formula; symmetry; case; method; proportion of states on the magnetic ions at that gap's poorer edge [%]
FeBa2O4; Cmce; double counting: following, kelvin: 600; PBEsol+DMFT at 600 K; 38
CoTlCl3; P6_3/mmc; double counting: following, kelvin: 600; PBEsol+DMFT at 600 K; 91